{"compound": "clean InN(11-20)", "system": "reaction Al(CH3)3(g) → Al(CH3)2* + CH3* (dissociative adsorption; Al(CH3)2 goes to the N atom and CH3 to the In atom) at two bonded surface atoms (bare In and bare N), 1.40 nm² cell", "method": "r²SCAN+rVV10", "d_Al-N (new bond, final state) [angstrom]": 1.81, "d_C-In (new bond, final state) [angstrom]": 2.17}
{"compound": "reaction Ti(CH3)2Cp2* → Ti(CH3)2(Cp)* + (Cp)* on N/Ti-terminated TiN(100)", "method": "rev-vdW-DF2", "remark": "DFT didn't follow the whole path", "breaking Ti-C bond distance at the TS [angstrom]": 2.35, "imaginary frequency of the transition state (magnitude, rigid slab) [cm⁻¹]": 59, "q_Bader(ads) at the TS [e]": -0.40, "change in forward activation energy on including zero-point energy [eV]": -0.09}
{"compound": "wurtzite AlN with Si on 6.25% of the cation sites and compensating vacancies on 2.08% of the cation sites", "system": "(0001) film at 0% biaxial strain, one quasi-random Al44Si3N48 cell, uniform polarization reversal through the layered hexagonal structure", "method": "r²SCAN+rVV10", "remark": "not checked against measurements", "barrier height for polarization switching [meV per formula unit]": 407.2, "energy of the switched state relative to the initial state, with the dopant sites unchanged [meV per formula unit]": -0.3, "switched charge density along c divided by two (P_s) [μC/cm2]": 136.7}
{"compound": "Si₃N₄-on-silicon system with (001) substrate orientation", "system": "N atom (bonded to 1 H at 1.03 Å and 3 Si at 1.84 to 1.89 Å; 3.4 Å from the defect's centre; 1.4 Å into the amorphous Si3N4 from the interface) at interstitial H (charge +1; 0.4 Å into the amorphous Si3N4 from the interface) in a stack", "method": "DFT-HSE06", "remark": "one small model of the interface; a bond of the stack has broken", "ground-state intrinsic atomic orbital charge q_IAO of N [e]": -0.93}
{"compound": "a-HfO₂-coated a-InGaZn₄O₇", "system": "Hf atom (bonded to 6 O at 1.92 to 2.41 Å; 2.5 Å from the defect's centre; 0.6 Å into the amorphous HfO2 from the interface) at an O vacancy with added NH (charge +6; 1.6 Å into the amorphous InGaZn4O7 from the interface) in a stack", "method": "HSE06 ΔSCF", "remark": "atoms' shifts narrowly missed their lab check; one small model of the interface; includes a wider rearrangement of the stack; an unsure alignment; atoms move off their sites; the passivant doesn't stay bonded at the defect; the frozen core made Hf's shifts 21% too large in test molecules", "Hf 4f binding energy shift relative to the average inside the defect-free amorphous HfO₂ [eV]": 0.50}
{"compound": "a-Al₂O₃ between two TaN(001) contacts (4.8 extra O/nm²)", "system": "added C atom (bonded to 1 Ta at 1.82 Å and 2 Al at 1.94 to 2.10 Å; 2.1 Å into the amorphous Al2O3 from the electrode's outer plane) at C on O's site (2.1 Å into the amorphous Al2O3 from the electrode's outer plane) in a stack", "method": "PBEsol ΔSCF on r²SCAN geometries", "remark": "atoms' shifts narrowly missed their lab check; one small model of the interface; the stack has a lower, rebuilt form; the oxide's binding energies are probably too high", "C 1s CEBE (zero at E_F, scale calibrated to one measured line) [eV]": 281.22}
{"compound": "theta-aluminum(III) oxide", "system": "Al-vacancy-assisted migration of Al-site Ca, path: the lowest for long-range travel along one line, charge -4", "method": "DFT-r2SCAN", "remark": "depends on the cell's size; a rival form or path lies close; not checked against measurements", "migration barrier at a hydrostatic volumetric strain of -1.5% [eV]": 3.213, "migration barrier at a hydrostatic volumetric strain of +1.5% [eV]": 2.810, "activation energy for migration under -2% biaxial strain in the (001) plane [eV]": 3.923, "migration barrier E_m, uniaxially stressed along [100] to -1% strain [eV]": 3.051, "migration barrier E_m, uniaxially stressed along [100] to +1% strain [eV]": 2.966}
{"compound": "amorphous SiO2 with 4.1 OH per nm²", "system": "Cl atom (in Cl2Ge; bonded to Ge; one of 2 alike) of the adsorbed product of the step O-H* + O-GeCl3* → (O)2GeCl2* + HCl (earlier: GeCl4 binds at O-H and loses Cl as HCl), coverage 0.69 per nm²", "method": "HSE06 ΔSCF on r²SCAN+rVV10 geometries", "remark": "its lab check passed, but had no case like this; one small patch, and a learned potential made the glass; the surface is metastable, as it has a lower form; the product may have lower forms", "Cl 2p3/2 binding energy (referenced to the vacuum level of the adsorbate-free surface, calibrated to one measured line) [eV]": 205.88}
{"compound": "reaction Al(C₂H₅)(acac)* → Al(C₂H₅)* + acac* on Al-terminated Ni₂Al₃(101̄1)", "system": "acac: acetylacetonate", "method": "harmonic transition-state theory on optB88-vdW//rev-vdW-DF2", "remark": "the same calculation in rev-vdW-DF2 missed its lab check on barriers", "base-10 logarithm of the forward reaction rate constant in s⁻¹ at 200 °C": -0.6, "base-10 logarithm of the forward reaction rate constant in s⁻¹ at 300 °C": 1.8, "base-10 logarithm of the forward reaction rate constant in s⁻¹ at 400 °C": 3.5, "log10 of the site-normalized backward rate constant in s⁻¹ at unit coverages, 300 °C": 3.6}
{"compound": "the reaction Co(CH2CHCH2)(CO)3* → Co(CO)3* + CH2CHCH2* on Co/Si-terminated CoSi2(110)", "method": "r²SCAN+rVV10//rev-vdW-DF2", "remark": "the same calculation in rev-vdW-DF2 missed its lab check; an adsorbed state has a lower form, perhaps behind a barrier; the path may rise further; only an estimate, as no saddle converged; further bonds break past the saddle", "E_a from the adsorbed reactant [eV]": 0.14}
{"compound": "InGaZnO4", "space_group": "P2/m", "system": "Mg on Zn's site next to a vacancy of In, with its cations ordered, on the In site with 6 O neighbours at a mean 2.19 Å, net spin 1 μB at charge -2 and 0 μB at charge -3", "method": "DD-r²SCAN", "remark": "the same atoms are lower as another defect; the pair isn't bound at some charges; such values missed their lab check", "reorganization energy in charge state -2, from the optimized geometry of charge state -3 [eV]": 1.24, "Huang-Rhys parameter for charge state -2, from the relaxed geometry of charge state -3": 37, "1D effective phonon energy ħΩ, charge -2, -2/-3 CCD [meV]": 29, "reorganization energy in charge state -3, from the optimized geometry of charge state -2 [eV]": 1.34, "Huang-Rhys parameter for charge state -3, from the relaxed geometry of charge state -2": 35, "1D effective phonon energy ħΩ, charge -3, -2/-3 CCD [meV]": 34}
{"compound": "amorphous In-Ga-Zn-O (In:Ga:Zn = 2:3:1)", "system": "Ga atom (neighbours O at 1.88, 1.91, 1.98 and 2.06 Å; H at 1.70 Å; nearest metal Ga at 3.25 Å; 1.7 Å from the defect) at interstitial H (charge -1; as H on metal; nearest metals Ga at 1.7 Å, In at 2.2 Å, Ga at 2.8 Å, Zn at 2.9 Å and In at 3.0 Å)", "method": "LAK on r²SCAN geometries", "remark": "such values missed their lab check; a learned potential made the glass; usually not the lowest form at this charge; includes a lasting rearrangement of the glass", "nuclear quadrupole coupling constant C_Q of ⁷¹Ga [MHz]": -17.6, "η (EFG)": 0.40}
{"compound": "c-boron monophosphide", "system": "Ti at an interstitial site, charge +1, 3 unpaired electrons", "method": "DFT-r2SCAN", "nearest-neighbor Ti–B distance (4 B atoms) [angstrom]": 2.08, "k_stretch(Ti–B) for the 4 nearest B atoms [eV/Å²]": 9.7, "nearest-neighbor Ti–P distance (6 P atoms) [angstrom]": 2.41, "k_stretch(Ti–P) for the 6 nearest P atoms [eV/Å²]": 8.6}
{"compound": "ordered Sc₀.₁₂₅Al₀.₈₇₅N", "space_group": "Cm", "system": "Ce-on-Al substitution, an ordered alloy, on the 2a site with 4 N neighbours at a mean 1.91 Å", "method": "DFT-r2SCAN", "minimum Ce–N interatomic distance in charge state +1 [angstrom]": 2.15, "Ce off-site displacement, q = +1 [angstrom]": 0.04, "minimum Ce–N interatomic distance in charge state 0 [angstrom]": 2.22, "Ce off-site displacement, q = 0 [angstrom]": 0.01, "minimum Ce–N interatomic distance in charge state -1 [angstrom]": 2.28, "Ce off-site displacement, q = -1 [angstrom]": 0.08}
{"compound": "unpassivated (010) face of β-Ga₂O₃", "system": "ordered monolayer of the amine C10H6F17N (R-NH2 → RNH2*, R = 1H,1H,2H,2H-perfluorodecyl), 1.46 molecules per nm², 1 per cell", "method": "BEEF-vdW on rev-vdW-DF2 geometries", "remark": "not checked against measurements; the uncoated surface has a lower, rebuilt form", "average reaction energy per adsorbate (uncoated surface and gas as reference, negative = favourable) [eV]": -2.48}
{"compound": "vapor-phase ligand metathesis of W(CH₃)₃Cl₃ with Al(CH₃)₃ giving W(CH₃)₄Cl₂ and Al(CH₃)₂Cl", "method": "ωB97X-D3(BJ)", "bond length r(W–Cl) (reactant 1, reacting bond) [angstrom]": 2.32, "Mayer bond index for the W-Cl bond that reacts in the first reactant": 1.08, "q(W) (Hirshfeld, reactant 1) [e]": 0.60, "length of the aluminum–carbon bond that reacts in the second reactant [angstrom]": 1.96, "Mayer bond order (MBO) of the reactive Al–C bond in the second reactant": 1.05, "Hirshfeld charge at the Al center of the second reactant [e]": 0.59}